Calculated properties

AgLaSeTe [R-3m] / r2SCAN / calculated largest Eg near the Fermi energy 1.797 eV / calculated HOMO-LUMO energy gap ΔEHL 1.797 eV
Sn3AlAg12 [P4/mmm] / PET-OMAD-S (machine-learned potential) / bulk elastic modulus 105 GPa
AlCrSe3 [Cmc21], 2D sheet, 2 layers thick / r2SCAN / net magnetization 0.60 Bohr magnetons per atom
BiNiLa [F-43m] / PBEsol / volume 24.2 Å^3/atom
Mo4W4Ta [I4/mmm] / EAM (force field) / elastic stiffness c44 127.3 GPa / Voigt-Reuss-Hill Poisson ratio ν_VRH 0.298 / longitudinal sound speed in the polycrystalline material 5.445 km s⁻¹ / transverse elastic wave velocity in the polycrystal 2.921 km s⁻¹ / θD from elastic constants 385.2 K
VKH2Cl2 [P4/mmm] / N12 / DOS within ~0.4 eV of EF 0.542 states/eV per atom / electron spin polarization in an energy window around EF 99.92 % / largest local spin magnetic moment μ_spin 1.818 μ_B
WSTe [P-6m2], chlorine at the tellurium position, site fraction 1/8 / HSE06+D3(BJ) / calculated HOMO-LUMO energy gap ΔEHL 0.000 eV
RhAsSe [P213] / HSE06 / volume 17.4 Å^3/atom
CuBaSe2, (001) surface slab, approximately 9 Å thick, indexed in the unit cell of the ordered structure / r2SCAN / DOS within ~0.2 eV of EF 0.309 states/eV per atom
SrGa6 [P4/mmm], Hg substituting for Ga (3-fold site), 1 in 24 / MS-B86bl (remark: doubtful: it includes the strain energy of another functional's geometry) / ΔE_sub -0.03 eV
Cd2Li2RbCsTe4 [C222] / MS2 (remark: doubtful: it includes the strain energy of another functional's geometry) / mixing enthalpy with respect to I-4m2 CsLiCdTe2 and I-4m2 RbLiCdTe2 1.459 meV per atom
Al2In [P-3m1], germanium at the aluminum position, site fraction 1/18 / r2SCAN (remark: doubtful: the k-mesh, or the interpolation on it, may be too coarse) / cell length a 3.108 Å / cell length c 7.063 Å / average nearest-neighbor distance at the 12-coordinate dopant site 3.084 Å / volumetric strain based on volume per atom 1.378 %
AuIn3 [Fm-3m] / OFR2 (remark: doubtful: the cell and its end members may not have kept one structure) / enthalpy of mixing ΔH_mix with respect to pure Im-3m gold and Im-3m indium -13.59 meV per atom
SnCuAg2S4 [I-4], aluminum at the tin position, site fraction 1/4 / PBEsol / ΔE_sub -1.06 eV
Al2GaP3 [Cmc21], (110) surface plane, slab thickness = 7.6 Å / SCAN / electron affinity χ 3.77 eV
Sn2CuAs3 [Cc], silicon at the arsenic position (site 2 of 3), site fraction 1/18 / HSE06 (remark: doubtful: it includes the strain energy of another functional's geometry) / ΔE_sub 0.93 eV